Simulation summary

B₈P₂As₂Bi₃Sb (Pm); mBEEF (remark: doubtful: it includes the strain energy of another functional's geometry); mixing enthalpy with respect to R3m B₄PAsSb₂ and R3m B₄PAsBi₂: 0.936 meV per atom
B₈P₂As₂BiSb₃ (Pm); mBEEF (remark: doubtful: it includes the strain energy of another functional's geometry); mixing enthalpy with respect to R3m B₄PAsSb₂ and R3m B₄PAsBi₂: 0.943 meV per atom